Simulation summary

When ordered InP0.5As0.5 (P4/mmm) is calculated with PBEsol+D3(BJ) (remark: doubtful: it includes the strain energy of another functional's geometry), the energy of formation is -0.04 eV per atom.